amorphous SiO2 surface at a coverage of 4.1 OH per nm², O atom (in a molecule with no bond to the surface; bonded to C; accepting 2 H bonds from O) of intact adsorbed HCOOH, coverage 0.69 per nm²
functional: HSE06 ΔSCF on r2SCAN+rVV10 geometries
remark: its lab check passed, but had no case like this; one small patch, and a learned potential made the glass; the surface is metastable, as it has a lower form
core-level O 1s binding energy (from the vacuum level of the adsorbate-free surface, calibrated to one measured line): 538.78 eV
core-level O 1s binding-energy shift (relative to the substrate's own line): 0.61 eV